Q: What does r2SCAN+rVV10 give for a free-standing (-111) film of 5 cation layers cut from monoclinic (P21/c) Hf0.5Zr0.5O2 (Hf and Zr in alternate planes, with 1 × (O replaced by 2 Cl) on each face per 44 Å² cell) (remark: not checked against measurements)?
A: The diagonal component of the surface stress tensor along the 6.73 Å cell edge (tension positive) is 0.84 N/m, the τ⊥ (surface stress normal to the 6.73 Å cell edge, tension positive) is 1.63 N/m and the absolute off-diagonal component of the surface stress tensor, with one axis along the 6.73 Å cell edge is 0.02 N/m.